Calculated properties

According to HSE06 hybrid DFT, the H$_{i}$ defect in hexagonal gallium mononitride (charge 0, spin 1/2, about C3v symmetry, nucleus: Ga with 4 N at 1.95 to 1.98 Å and 1 H at 2.05 Å, 2.05 Å from the atom with the most spin, mean of 3 alike) (remark: this charge is never the stable one; the isotropic part lacks core polarization) has a principal ⁶⁹Ga hyperfine value (smallest in size) of -72.6 MHz, a principal ⁶⁹Ga hyperfine value (middle in size) of -83.5 MHz and a principal ⁶⁹Ga hyperfine value (largest in size) of -83.8 MHz.